compound; symmetry; experiment; functional; formation energy from the elements [eV atom⁻¹]
InS; P63/mmc; InS (Pnnm): formation enthalpy -133.9 kJ/mol (298 K); GGA-PBE; -0.37